We ran PBE0@PBE on a (110)-cut slab of SrCa2F6 (≈10-Å-thick layer, film plane {111} in the underlying cubic frame) and found that its calculated Eg (direct) is 9.287 eV.